r2SCAN on r2SCAN+rVV10 geometries run on hydroxylated monoclinic HfO2(-111) surface (2.3 terminal OH/nm², 2.3 bridging OH/nm²), surface O atom (bonded to 2 Hf, and to Hf of the adsorbate; 0.7 Å below the adsorbate-free surface's top heavy atom) beside the adsorbed product of the step O-H* + O-Hf(OMe)3* → (O)2Hf(OMe)2* + MeOH (earlier: Hf(OMe)4 monomer binds at O-H and loses OMe as MeOH), θ = 0.76 nm⁻² (remark: the product may have lower forms) finished: atoms-in-molecules (AIM) charge on O in the ground state = -1.31 e, Bader charge on O in the core-hole state, including the charge of the hole = -0.79 e
HISS run on an O vacancy with added N near the interface of amorphous HfO2 on amorphous In3GaZn2O8, 6.4 Å into the amorphous In3GaZn2O8 from interface 1 (remark: one site in one model; a lower structure may be missing; not checked against measurements) finished: binding energy Eb referenced to an isolated N atom, positive for a bound state, for the Fermi level at the conduction band minimum of amorphous In3GaZn2O8 = 3.64 eV
r2SCAN with semicore states run on amorphous mixed oxide of indium, gallium and zinc in the atomic proportions 2:2:1, Ga atom (bonded to 4 O at 1.82 to 1.96 Å), no defects, quench #5 (remark: such values missed their lab check; a learned potential made the glass) finished: ⁷¹Ga quadrupole coupling C_Q (eQV_zz/h) = 16.3 MHz
RPBE//rev-vdW-DF2 run on the reaction HCOOH* → HCOO* + H* on Ru(0001) precovered with 9.8 CO per nm², 1.02 nm² cell (remark: any barrier to entering the layer is left out) finished: transition-state energy relative to the gas-phase reactant = 0.96 eV
r2SCAN-D4//ωB97X-D3(BJ) run on the gas-phase dissociative electron attachment e⁻ + TaEtCl2 → TaEtCl + Cl⁻ (remark: not checked against measurements; a ground state's spin is unsure) finished: thermochemical threshold Eth(0 K) = 1.29 eV
HSE06-D3(BJ)//r2SCAN+rVV10 run on stepped (000-1) surface of 4H-SiC (bilayer step height), all other surface sites capped by H, reaction H(g) + CH3* → CH2* + H2(g) (abstraction by a radical) at a surface Si atom at a step's edge, H adsorbed on a neighbouring Si atom, 2.62 nm² slab cell (remark: not checked against measurements) finished: pre-reaction adsorption energy, negative when bound = -0.03 eV, E(separated products) − E(separated reactants) = -0.11 eV, reaction energy from separated reactants to adsorbed products, before desorption = -0.17 eV, E_des (product) = 0.06 eV
r2SCAN+rVV10 run on monolayer H-terminated Si(110) (one H per top Si atom) after adsorbing 4.8 HF molecules per nm², 1.25 nm^2 surface supercell (remark: a rebuilt layer, which a real surface needn't reach; this method missed its lab check on level shifts) finished: ΔE_vac vs. the unmodified surface (referenced to the potential deep in the slab) = 0.61 eV
rev-vdW-DF2//r2SCAN+rVV10 run on hydroxylated α-cristobalite SiO2(101) with 4.9 single silanols per nm², reaction Sn-O-H* + HfCl4 → Sn-O-HfCl3* + HCl (next cycle's ligand exchange; following O-H* + SnCl4 → O-SnCl3* + HCl and then O-SnCl3* + H2O → O-SnCl2(OH)* + HCl and then O-SnCl2(OH)* + H2O → O-SnCl(OH)2* + HCl and then O-SnCl(OH)2* + H2O → O-Sn(OH)3* + HCl; the grafted Sn is bonded to one O and one OH of the surface), periodic surface cell, 1.63 nm² (remark: not checked against measurements) finished: pre-reaction adsorption energy, negative when bound = -1.55 eV, E(separated products) − E(separated reactants) = -0.21 eV, reaction energy from separated reactants to separated products, best site found = -0.47 eV, reaction energy from separated reactants to adsorbed products, before desorption = -0.56 eV, E_des (product) = 0.35 eV
ωB97M-V//ωB97X-D3(BJ) run on gaseous SiHFBrI, name: bromofluoroiodosilane finished: vertical ionization energy = 10.12 eV, adiabatic ionization energy = 9.87 eV
harmonic transition-state theory on r2SCAN+rVV10//rev-vdW-DF2 run on decomposition of surface-bound MoCl5 to surface-bound MoCl4 and Cl on Mo(110) with 3.6 coadsorbed CH3 per nm², cell cross-section 1.12 nm^2 (remark: the same calculation in rev-vdW-DF2 missed its lab check on clean surfaces' barriers; the saddle has no imaginary mode on a rigid slab; the layer rearranges into a higher form than its reference, and a lower one may exist; may be too fast, as any rise to the separated fragments isn't counted) finished: log10(sr) at 300 °C, with sr the reactive sticking coefficient without blocking by the layer = 0.0
HSE06 on r2SCAN geometries run on a-Ga-Zn-O (cation ratio Ga:Zn = 1:1), O vacancy (charge +1; the missing O was bonded to 1 Ga and 2 Zn; nearest metals Ga at 1.6 Å, Zn at 1.8 Å, Zn at 2.3 Å, Ga at 3.1 Å and Ga at 3.5 Å) (remark: not checked against measurements; a learned potential made the glass; this form is never the stable one in HSE06) finished: square root of the second central moment of the full EPR spectrum due to In, Ga and H hyperfine interactions = 84.5 mT, standard deviation of the full EPR spectrum due to In, Ga and H hyperfine splittings excluding the largest-contributing nucleus = 0.8 mT, spin-density participation ratio normalised to a cell of about 160 atoms = 0.034
r2SCAN+rVV10 run on Zr-substituted wurtzite Al0.75Sc0.25N (cation-site fraction 6.25%) with compensating cation vacancies (cation-site fraction 2.08%), (0001) film, 0% biaxial strain, one Al32Sc12Zr3N48 SQS (remark: not checked against measurements) finished: unit-cell dimension a = 3.276 Å, cell parameter c = 4.933 Å